crystal, space group, case, functional, remark, result
Sr2GeO4, Fddd, "Ga substituting for Ge, 1 in 4", DFT (r2SCAN), -, M_tot per cell 1 μB; maximum local spin moment 0.190 μB
Ca1 La1 Zn1, #107, "neutral Ca-on-Zn antisite (CaZn), 27-atom cell", DFT (r2SCAN), -, mean radial displacement of the defect's first coordination shell (positive outward) 0.218 Å; largest atomic shift in the host crystal 0.272 Å
C1 N6 Nb1 W6, #156, -, r2SCAN+rVV10, -, density of states within about 0.4 eV of the Fermi energy 0.415 states/eV per atom
In5 Ti2, -, "thin (100)-oriented layer, about 10 Å thick, with Cd for the outermost In", HSE12s, -, spin polarisation in the vicinity of the Fermi level -9.43 %; maximum local spin moment 1.670 μB
Ba2 H3 I1, #164, -, WC, doubtful: it includes the strain energy of another functional's geometry, ΔHf -0.97 eV per atom
La1 Mg2 Si2, #139, "neutral La-on-Mg antisite (LaMg), 25-atom cell", DFT (r2SCAN), -, mean radial displacement of the defect's first coordination shell (positive outward) 0.117 Å; largest atomic shift in the host crystal 0.139 Å
(110)-oriented Hg1 Mg1 Tl1 Y1 surface, #216, 15.3 Å film, hybrid DFT (HSE06), -, theoretical E_gap 0.00 eV
(100)-oriented Ag1 As1 Na2 S4 surface, #82, 3.5 Å film, hybrid DFT (HSE06), -, EA 3.43 eV
InAl2P2As, -, "(100) film, about 8 Å thick (on the ordered crystal's own axes), with Sb for the outermost As", hybrid DFT (HSE06), -, ionization potential 5.27 eV
Ag3 As1 O8 P1 Sc1, #8, -, vdW-DF-cx, doubtful, hole eff. mass (directional harmonic avg.) 3.661 m0
(101)-oriented Au4 Cu5 Ni1 surface, #123, 11.0 Å film, DFT (r2SCAN), -, theoretical E_gap 0.00 eV
Co3 Fe5 Pd2, #123, -, DFT (PBEsol), -, cell volume per atom 11.9 Å^3/atom
Cl5 Cs2 O1 Ta1, #107, "neutral vacant Cs site (VCs), 36-atom cell", WC, -, theoretical max. energy gap near EF 2.715 eV; theoretical electronic gap between occupied and empty levels 0.000 eV
Ag2 Mg2 Pd1 Pt1, #6, -, SCAN+rVV10, doubtful: it includes the strain energy of another functional's geometry, ΔE_mix vs. Cmmm Mg₂PtPd₃ and Cmmm Mg₂PtAg₃ -18.34 meV/atom
Hf1 Sn1 Zr1, #189, -, HISS, -, density of states within about 0.2 eV of the Fermi energy 0.375 states/eV per atom
(001)-oriented Au1 K1 S3 surface, #15, 6.9 Å film, hybrid DFT (HSE06), -, "theoretical direct gap Eg,dir 3.297 eV"